Simulation summary

tetragonal Au<sub>2</sub>CaSr<sub>2</sub> [P4/mbm], Ca-site Sc, 1 in every 6 substituted
functional: HSE06
density of states N(E) averaged over approximately E<sub>F</sub> ± 0.4 eV: 0.526 states/eV per atom